Computed values

At the LDA+U level, FeIn$_2$O$_4$ [I4$_1$/amd] shows a maximum spin magnetic moment on a single atom of 3.761 μB. At the HSEsol level, Ga substituting for Al (4-fold site) in Ca2Al2O5 [Fmmm] (1 in 8) shows a calculated largest E$_g$ near the Fermi energy of 4.807 eV and a calculated ε(lowest unoccupied) − ε(highest occupied) of 4.807 eV. According to PBEsol, a neutral Cd-site vacancy (VCd) (site 1 of 2) in YCd$_2$BiO$_6$ [R3] (simulation box of 40 atoms) has a net spin magnetic moment per cell of 2 μB and a maximum spin magnetic moment on a single atom of 0.179 μB. According to PET-OMat-S (machine-learned potential), Mo4InGeC2 [P-6m2] has a min. optical phonon freq. at Γ (imag. as negative) of 72.83 cm⁻¹. According to PBEsol, Cl substituting for Te (site 2 of 2) in Cd4STe3 [Pmm2] (1 in 12) has a substitution energy of 0.1 eV. At the PBEsol level, Sn substituting for Ti (site 1 of 3) in Ti3CrCN3 [R3m] (16.7% Sn) shows a density of states within about 0.4 eV of the Fermi energy of 0.341 states/eV per atom, a spin polarization ratio near the Fermi energy of 5.02 %, a net spin magnetic moment per cell of 4.373 μB and a maximum spin magnetic moment on a single atom of 2.127 μB. According to r2SCAN, a (100)-oriented surface of stannite Cu$_2$HgSiTe$_4$ [I$\bar{4}$2m] (6.1-Å-thick slab) has a valence band maximum below the vacuum level of 5.1 eV. According to r2SCAN+SOC, Sb-site Sn (SnSb) (4-fold site) in ordered SrPd$_2$P$_{0.5}$Sb$_{1.5}$ [P$\bar{4}$m2] (substituted fraction x = 1/12) has a density of states within about 0.4 eV of the Fermi energy of 0.469 states/eV per atom. According to r2SCAN+SOC, Sn$_6$AsTe$_3$S$_2$ [C2/m] (remark: doubtful: it includes the strain energy of another functional's geometry) has a ΔE$_f$ of -0.2 eV per atom. According to HISS, a (100)-oriented surface of Hf$_3$Al$_2$ [P4$_2$/mnm] (3.7-Å-thick slab) has a vacuum work function of 4.0 eV. According to MACE-MPA-0+D3(BJ) (machine-learned potential), Au4In4Te7Se [Cm] has an atomic volume of 33 Å3/atom. At the MS-PBEl level, Ta-site Ag (AgTa) in Ta$_2$Si [I4/mcm] (substituted fraction x = 1/16) shows a density of states within about 0.4 eV of the Fermi energy of 0.545 states/eV per atom. According to v2-sregTM, ordered Ba$_{0.5}$Sr$_{0.5}$Ge [Pmc2$_1$] has a density of states within about 0.2 eV of the Fermi energy of 0.343 states/eV per atom. According to r2SCAN, a neutral K vacancy (10-fold site) in K5AuO2Te [P4/mmm] (36-atom cell, from the pure elements) has a defect formation enthalpy ΔH$_f$ of 2.5 eV. According to OFR2, In-site Bi (BiIn) in In$_3$Te$_4$ [P$\bar{4}$3m] (substituted fraction x = 1/12) has a substitution energy of 0.7 eV. At the r2SCAN+SOC level, La3RhSe2 [I4/mmm] (remark: doubtful: it includes the strain energy of another functional's geometry) shows a ΔE$_f$ of -1.7 eV per atom. According to TM, a (100)-oriented surface of HfPd$_2$Au$_6$ [C2/m] (11.7-Å-thick slab) has a density of states within about 0.2 eV of the Fermi energy of 0.449 states/eV per atom. According to MACE-MPA-0 (machine-learned potential), Zr$_5$Se$_8$ [R$\bar{3}$m] has a ΔE$_f$ of -1.4 eV per atom. At the SCAN+rVV10 level, Sr substituting for Ba (10-fold site) in Ba3VO5 [I4/mcm] (1 in 12) shows a net spin magnetic moment per cell of 4 μB and a maximum spin magnetic moment on a single atom of 0.883 μB. At the PBEsol level, HoRh2B2C [I4/mmm] (remark: not the ground state) shows a calculated band gap of 0.0 eV. According to SevenNet-0 (machine-learned potential), Ge-site Al (AlGe) in ordered CaSn$_{0.5}$Ge$_{0.5}$Se$_2$ [P2/m] (substituted fraction x = 1/4) has a substitution energy of -0.7 eV. At the r2SCAN level, a (101)-oriented surface of NbSn$_2$ [I4/mcm] (8.6-Å-thick slab) shows a vacuum work function of 4.4 eV. According to SevenNet-l3i5 (machine-learned potential), a (110)-oriented surface of AgCu$_2$Zn$_3$ [P4/mmm] (6.0-Å-thick slab) has an E$_{surf}$ of 1.0 J m⁻². According to r2SCAN, Ge substituting for As (next to 4 Ga) in In3Ga5As8 [Fmm2] (1 in 16) has a substitution energy of 1.3 eV. At the r2SCAN level, a (001) slab of NiAu$_2$Zn$_2$ (≈11-Å-thick layer with the outermost Zn substituted by Cu, indices in the ordered crystal's lattice basis) shows a vacuum work function of 4.8 eV. At the MS0 level, the (110) surface of BaSrTe2 [P4/mmm] (13.6 Å film) shows an EA of 2.3 eV. According to PBEsol, a (10$\bar{1}$1)-oriented surface of Pt$_2$B [P6$_3$/mmc] (7.3-Å-thick slab) has a mean nearest-neighbor separation of 2.082 Å, a slab thickness between the outermost nuclei of 6.155 Å and a minimum interatomic distance of 2.043 Å. According to WC, ordered Sr$_{0.5}$Ca$_{0.5}$LaAgTe$_3$ [Pm] has a hole conductivity effective mass (directional harmonic mean) of 0.412 m_e. According to optPBE-vdW, Pd substituting for Ag in Au5AgGa2 [I4/mcm] (1 in 4) (remark: doubtful: it includes the strain energy of another functional's geometry) has a substitution energy of -0.3 eV. At the MACE-MPA-0 (machine-learned potential) level, Pt$_6$Al$_7$InSi [P1] shows a G$_H$ of 56.97 GPa, a polycrystalline Young's modulus (Hill) of 151.8 GPa, a highest Γ-point phonon frequency of the simulation cell of 340.0 cm⁻¹, an E$_{mix}$ (ref. Pt$_6$In$_8$Si and Pt$_6$Al$_8$Si, both R$\bar{3}$) of 22.04 meV/atom, a Poisson's ratio (Voigt–Reuss–Hill average) of 0.332 and a speed of sound (longitudinal, polycrystalline) of 4.742 km/s. At the HSE06 level, a (010)-oriented surface of PdNiTe [Pnma] (7.5-Å-thick slab) shows a calculated band gap of 0.0 eV. According to optB88-vdW, a neutral S-site vacancy (VS) in Hf$_4$AuC$_2$S [P$\bar{6}$m2] (simulation box of 32 atoms) has a density of states within about 0.4 eV of the Fermi energy of 0.462 states/eV per atom.